{"compound": "Mg2HgCdZn2As4", "space_group": "I41cd", "system": "(112) surface", "method": "DFT (r2SCAN)", "surface energy σ [J m-2]": 0.42}
{"compound": "CH2BN", "space_group": "Pmm2", "system": "(133) surface", "method": "r2SCAN+rVV10", "remark": "may be polar", "surface energy σ [J m-2]": 2.06}
{"compound": "Ta5As4", "space_group": "I4/m", "system": "(120) surface", "method": "DFT (r2SCAN)", "surface energy σ [J m-2]": 1.36}
{"compound": "ScNb4C4H", "space_group": "I4/m", "system": "(001) surface", "method": "DFT (r2SCAN)", "surface energy σ [J m-2]": 1.71}
{"compound": "Al5Sb4P", "space_group": "R3m", "system": "(11-26) surface", "method": "r2SCAN+rVV10", "remark": "perhaps lowered by a distortion", "surface energy σ [J m-2]": 0.94}
{"compound": "Ag3In8Ga", "space_group": "C2", "system": "(201) surface", "method": "DFT (r2SCAN)", "surface energy σ [J m-2]": 0.61}
{"compound": "Cs2TiSnW2O16As2", "space_group": "P3", "system": "(11-22) surface", "method": "DFT (r2SCAN)", "surface energy σ [J m-2]": 0.52}
{"compound": "NbTiLa2O3N3", "space_group": "P21", "system": "(10-1) surface", "method": "DFT (r2SCAN)", "surface energy σ [J m-2]": 1.38}
{"compound": "Ru2Te3Se", "space_group": "P21", "system": "(010) surface", "method": "DFT (r2SCAN)", "surface energy σ [J m-2]": 0.89}
{"compound": "chalcopyrite MgSnAs2", "space_group": "I-42d", "system": "(102) surface", "method": "r2SCAN+rVV10", "surface energy σ [J m-2]": 0.79}
{"compound": "Ga2Mn6BaK3As8", "space_group": "P-3m1", "system": "(01-11) surface", "method": "DFT (r2SCAN)", "surface energy σ [J m-2]": 0.57}
{"compound": "Ti2Bi2O7", "space_group": "Fd-3m", "system": "(411) surface", "method": "DFT (r2SCAN)", "remark": "perhaps lowered by a distortion", "surface energy σ [J m-2]": 0.99}